First-principles data

At the rev-vdW-DF2//r2SCAN+rVV10 level, the reaction Si3H8(g) + H* → Si2H5* + SiH4(g) (exchange with a surface group; the molecule's Si atom gives one of its own H atoms to the leaving group, and takes the surface's) at a surface Si atom on (2×1) phase of H-covered Si(001) (2.36 nm² cell) (remark: not checked against measurements) shows a precursor-state adsorption energy before reaction (negative = bound) of -0.45 eV, a reaction energy with both reactants and products at infinite separation of -0.40 eV, a reaction energy to the adsorbed product state, referenced to the separated reactants, before desorption of -0.56 eV and an E$_{des}$ (product) of 0.16 eV.